DFT results

[DFT-PBEsol] ordered Ba0.25Sr0.75O2 in Immm, No. 71 (remark: doubtful: the cell and its end members may not have kept one structure): ΔE_mix vs. I4/mmm BaO2 and I4/mmm SrO2 = 14.87 meV atom⁻¹